First-principles data

| Formula | System | Theory | Remark | ¹⁷O Fermi contact term [MHz] | Smallest-magnitude principal value of the ¹⁷O hyperfine tensor [MHz] | ¹⁷O hyperfine tensor eigenvalue of second-largest magnitude [MHz] | ¹⁷O hyperfine principal value (largest in magnitude) [MHz] |
|---|---|---|---|---|---|---|---|
| amorphous In-Zn-O with In:Zn = 1:2 | O atom (neighbours Zn at 1.94 Å (which has 4 O), Zn at 1.94 Å (4 O), Zn at 1.99 Å (4 O), In at 2.35 Å (6 O); 2.37 Å from the defect) with the most spin in its sphere at interstitial H (charge 0; as H on metal; nearest metals Zn at 1.8 Å, Zn at 2.0 Å, In at 2.2 Å, Zn at 3.1 Å and Zn at 3.1 Å) | r2SCAN | a learned potential made the glass; the structure isn't a minimum in HSE06; this form is never the stable one in HSE06 | -36.0 | -3.0 | -3.0 | -101 |
| a-InGaZnO (In:Ga:Zn = 1:3:6) | O atom (neighbours Zn at 1.83 Å (which has 2 O), Zn at 1.92 Å (4 O), Zn at 2.00 Å (4 O), Zn at 2.48 Å (4 O); 4.19 Å from the defect) at an O vacancy holding one H (charge 0; as H on metal; the missing O was bonded to 2 Ga and 1 Zn; nearest metals Ga at 1.8 Å, Zn at 2.0 Å, Ga at 2.4 Å, Zn at 2.5 Å and Zn at 3.1 Å) | LAK on r²SCAN geometries | not checked against measurements; a learned potential made the glass; it may ionize in a larger cell; this form is never the stable one in HSE06 | -56.7 | -45.9 | -46.2 | -78.0 |